r2SCAN+rVV10 with HSE06 band edges gives an yttrium substitutional on gallium (Y_Ga) in ordered Ga0.5Al0.5Sb (P-4m2) (an ordered alloy, with the pure elements as reservoirs) (remark: not checked against measurements) a formation energy for EF in the middle of the band gap of -0.25 eV and a thermodynamically stable charge state at EF = E_VBM + Eg/2 of 0.00 e.
HSE06 gives K on W's site in 2H-WS2 (P63/mmc) (with the pure elements as reservoirs) (remark: not converged with the cell's size; a lower state may be missing; a hybrid suits this metal reservoir poorly; not checked against measurements) a formation energy for EF in the middle of the band gap of 7.30 eV and a thermodynamically stable charge state at EF = E_VBM + Eg/2 of -2 e.
rev-vdW-DF2 with HSE06 band edges predicts that interstitial zinc (Zn_i) in ordered AlSb0.5As0.5 (P-4m2) (an ordered alloy, with the pure elements as reservoirs) (remark: a lower state may be missing; not checked against measurements) has a formation energy for EF in the middle of the band gap of 1.54 eV and a thermodynamically stable charge state at EF = E_VBM + Eg/2 of 1 e.
r2SCAN with HSE06 band edges predicts that Re on Sr's site in cubic SrTiO3 (Pm-3m) (with the pure elements as reservoirs) (remark: not checked against measurements) has a formation energy for EF in the middle of the band gap of 4.21 eV and a thermodynamically stable charge state at EF = E_VBM + Eg/2 of 4 e.
r2SCAN with HSE06 band edges predicts that a silicon substitutional on strontium (Si_Sr) in Aurivillius-phase SrBi2Ta2O9 (Cmc2_1) (with the pure elements as reservoirs) (remark: not checked against measurements) has a formation energy for EF in the middle of the band gap of 2.05 eV and a thermodynamically stable charge state at EF = E_VBM + Eg/2 of 2 e.
r2SCAN with HSE06 band edges gives Gd on Te's site in α-TeO2 (P41212) (with the pure elements as reservoirs) (remark: not converged with the cell's size; the guest's 4f shell is frozen; not checked against measurements) a formation energy for EF in the middle of the band gap of -6.90 eV and a thermodynamically stable charge state at EF = E_VBM + Eg/2 of -1 e.
rev-vdW-DF2 with HSE06 band edges predicts that a strontium substitutional on aluminum (Sr_Al) in ordered Ga0.125Al0.875N (Cm) (an ordered alloy, on the 2a site with 4 N neighbours at a mean 1.90 Å, with the pure elements as reservoirs) (remark: not converged with the cell's size; not checked against measurements) has a formation energy for EF in the middle of the band gap of 4.73 eV and a thermodynamically stable charge state at EF = E_VBM + Eg/2 of -1 e.
rev-vdW-DF2 with HSE06 band edges predicts that interstitial Mo in luzonite Ga3AlAs4 (P-43m) (an ordered alloy, with the pure elements as reservoirs) (remark: a lower state may be missing; not checked against measurements) has a formation energy for EF in the middle of the band gap of 3.51 eV and a thermodynamically stable charge state at EF = E_VBM + Eg/2 of 0.00 e.
r2SCAN+rVV10 with HSE06 band edges predicts that a bromine substitutional on tellurium (Br_Te) in BiSbTe3 (P2/m) (an ordered alloy, on the 1e site with 2 Sb + 4 Bi neighbours at a mean 3.23 Å, with the pure elements as reservoirs) (remark: an unsure finite-size correction; not checked against measurements) has a formation energy for EF in the middle of the band gap of -0.55 eV and a thermodynamically stable charge state at EF = E_VBM + Eg/2 of 1 e.
r2SCAN with HSE06 band edges predicts that interstitial P in MgZn7Se8 (F-43m) (an ordered alloy, with the pure elements as reservoirs) (remark: a lower state may be missing; not checked against measurements) has a formation energy for EF in the middle of the band gap of 3.23 eV and a thermodynamically stable charge state at EF = E_VBM + Eg/2 of 1 e.
HSE06 gives Bi on S's site in zinc-blende ZnS (F-43m) (with the pure elements as reservoirs) (remark: not checked against measurements) a formation energy for EF in the middle of the band gap of 4.33 eV, a thermodynamically stable charge state at EF = E_VBM + Eg/2 of 0.00 e, a formation energy in the +2 charge state with the Fermi level at the valence band maximum of 2.65 eV, a formation energy in the +1 charge state with the Fermi level at the valence band maximum of 3.18 eV, a formation energy in the 0 charge state with the Fermi level at the valence band maximum of 4.33 eV and a formation energy in the -1 charge state with the Fermi level at the valence band maximum of 6.13 eV.
r2SCAN+rVV10 with HSE06 band edges predicts that an iridium substitutional on aluminum (Ir_Al) in B3 AlSb (in the growth that favours it most, with chemical potentials relative to the elements of -1.59 eV for Ir and -0.48 eV for Al) (remark: not checked against measurements) has a formation energy for EF in the middle of the band gap of 3.71 eV.
r2SCAN with HSE06 band edges predicts that interstitial aluminum (Al_i) in ordered Mg0.5Zn0.5O (Pmc2_1) (an ordered alloy, with the pure elements as reservoirs) (remark: a lower state may be missing; an unsure finite-size correction; not checked against measurements) has a formation energy for EF in the middle of the band gap of -1.88 eV and a thermodynamically stable charge state at EF = E_VBM + Eg/2 of 3 e.
rev-vdW-DF2 with HSE06 band edges gives a lithium substitutional on yttrium (Li_Y) in YAG (Y3Al5O12) (with the pure elements as reservoirs) (remark: not checked against measurements) a formation energy for EF in the middle of the band gap of 6.25 eV and a thermodynamically stable charge state at EF = E_VBM + Eg/2 of -2 e.
r2SCAN+rVV10 with HSE06 band edges gives a carbon substitutional on arsenic (C_As) in ordered AlSb0.75As0.25 (P-43m) (an ordered alloy, with the pure elements as reservoirs) (remark: not checked against measurements) a formation energy for EF in the middle of the band gap of 2.32 eV and a thermodynamically stable charge state at EF = E_VBM + Eg/2 of -1 e.
rev-vdW-DF2 with HSE06 band edges gives interstitial tantalum (Ta_i) in rhombohedral BaTiO3 (with the pure elements as reservoirs) (remark: a lower state may be missing; the guest may have taken a host atom's site; not checked against measurements) a formation energy for EF in the middle of the band gap of -0.01 eV and a thermodynamically stable charge state at EF = E_VBM + Eg/2 of 4 e.
HSE06 predicts that Ge on P's site in InAl3P4 (P-43m) (an ordered alloy, with the pure elements as reservoirs) (remark: not checked against measurements) has a formation energy for EF in the middle of the band gap of 2.09 eV, a thermodynamically stable charge state at EF = E_VBM + Eg/2 of -1 e, a formation energy in the +1 charge state with the Fermi level at the valence band maximum of 2.24 eV, a formation energy in the 0 charge state with the Fermi level at the valence band maximum of 2.52 eV and a formation energy in the -1 charge state with the Fermi level at the valence band maximum of 3.29 eV.
r2SCAN+rVV10 with HSE06 band edges gives P on Bi's site in rhombohedral Bi2Se3 (R-3m) (with the pure elements as reservoirs) (remark: not checked against measurements) a formation energy for EF in the middle of the band gap of 1.30 eV and a thermodynamically stable charge state at EF = E_VBM + Eg/2 of 0.00 e.
rev-vdW-DF2 with HSE06 band edges gives a nitrogen substitutional on oxygen (N_O) in cubic La2O3 (with the pure elements as reservoirs) (remark: not checked against measurements) a formation energy for EF in the middle of the band gap of 5.09 eV and a thermodynamically stable charge state at EF = E_VBM + Eg/2 of -1 e.
r2SCAN with HSE06 band edges predicts that a tellurium substitutional on arsenic (Te_As) in cubic BAs (F-43m) (with the pure elements as reservoirs) (remark: not checked against measurements) has a formation energy for EF in the middle of the band gap of 2.28 eV and a thermodynamically stable charge state at EF = E_VBM + Eg/2 of 1 e.
HSE06 predicts that an oxygen substitutional on sulfur (O_S) in stibnite Sb2S3 (on the 4c site with 3 Sb neighbours at a mean 2.63 Å, with the pure elements as reservoirs) (remark: a lower state may be missing; not checked against measurements) has a formation energy for EF in the middle of the band gap of -1.20 eV, a thermodynamically stable charge state at EF = E_VBM + Eg/2 of 0.00 e and a formation energy in the 0 charge state with the Fermi level at the valence band maximum of -1.20 eV.
HSE06 predicts that a lanthanum substitutional on tin (La_Sn) in Zn2SnO4 (P4_122) (with the pure elements as reservoirs) (remark: a hybrid suits this metal reservoir poorly; not checked against measurements) has a formation energy for EF in the middle of the band gap of -1.32 eV, a thermodynamically stable charge state at EF = E_VBM + Eg/2 of -1 e, a formation energy in the +1 charge state with the Fermi level at the valence band maximum of -1.21 eV, a formation energy in the 0 charge state with the Fermi level at the valence band maximum of -0.47 eV and a formation energy in the -1 charge state with the Fermi level at the valence band maximum of 0.33 eV.
r2SCAN with HSE06 band edges predicts that a lead substitutional on indium (Pb_In) in ordered In0.5Al0.5P (P-4m2) (with the pure elements as reservoirs) (remark: not checked against measurements) has a formation energy for EF in the middle of the band gap of 1.58 eV and a thermodynamically stable charge state at EF = E_VBM + Eg/2 of 1 e.
r2SCAN with HSE06 band edges predicts that interstitial silver (Ag_i) in orthorhombic Ta3N5 (with the pure elements as reservoirs) (remark: a lower state may be missing; not checked against measurements) has a formation energy for EF in the middle of the band gap of 0.98 eV and a thermodynamically stable charge state at EF = E_VBM + Eg/2 of 1 e.
r2SCAN with HSE06 band edges predicts that a sodium substitutional on zinc (Na_Zn) in ordered Mg0.25Zn0.75Se (P-43m) (an ordered alloy, with the pure elements as reservoirs) (remark: not checked against measurements) has a formation energy for EF in the middle of the band gap of 0.26 eV and a thermodynamically stable charge state at EF = E_VBM + Eg/2 of -1 e.
r2SCAN with HSE06 band edges gives Rh on Ti's site in Pb2ZrTiO6 (R3m) (with the pure elements as reservoirs) (remark: not checked against measurements) a formation energy for EF in the middle of the band gap of 7.32 eV and a thermodynamically stable charge state at EF = E_VBM + Eg/2 of -1 e.
HSE06 gives a beryllium substitutional on gallium (Be_Ga) in ordered Ga0.75Al0.25P (P-43m) (an ordered alloy, with the pure elements as reservoirs) (remark: not checked against measurements) a formation energy for EF in the middle of the band gap of 0.33 eV, a thermodynamically stable charge state at EF = E_VBM + Eg/2 of -1 e and a formation energy in the -1 charge state with the Fermi level at the valence band maximum of 1.47 eV.
rev-vdW-DF2 with HSE06 band edges predicts that interstitial potassium (K_i) in cristobalite-like GeSe2 (I-42d) (with the pure elements as reservoirs) (remark: a lower state may be missing; not checked against measurements) has a formation energy for EF in the middle of the band gap of -0.82 eV and a thermodynamically stable charge state at EF = E_VBM + Eg/2 of 1 e.
rev-vdW-DF2 with HSE06 band edges predicts that a selenium substitutional on oxygen (Se_O) in zircon (ZrSiO4) (with the pure elements as reservoirs) (remark: not checked against measurements) has a formation energy for EF in the middle of the band gap of 7.18 eV and a thermodynamically stable charge state at EF = E_VBM + Eg/2 of 0.00 e.
HSE06 predicts that interstitial carbon (C_i) in Bi3SbTe6 (R-3m) (an ordered alloy, with the pure elements as reservoirs) (remark: a lower state may be missing; not checked against measurements) has a formation energy for EF in the middle of the band gap of 4.22 eV, a thermodynamically stable charge state at EF = E_VBM + Eg/2 of -2 e, a formation energy in the +4 charge state with the Fermi level at the valence band maximum of 3.52 eV, a formation energy in the +1 charge state with the Fermi level at the valence band maximum of 4.20 eV and a formation energy in the -2 charge state with the Fermi level at the valence band maximum of 4.94 eV.
rev-vdW-DF2 with HSE06 band edges predicts that interstitial nitrogen (N_i) in B1 PbSe (with the pure elements as reservoirs) (remark: a lower state may be missing; not checked against measurements) has a formation energy for EF in the middle of the band gap of 2.71 eV and a thermodynamically stable charge state at EF = E_VBM + Eg/2 of -1 e.
r2SCAN+rVV10 with HSE06 band edges gives I on S's site in wurtzite CdS (P63mc) (with the pure elements as reservoirs) (remark: not converged with the cell's size; not checked against measurements) a formation energy for EF in the middle of the band gap of 0.28 eV and a thermodynamically stable charge state at EF = E_VBM + Eg/2 of 1 e.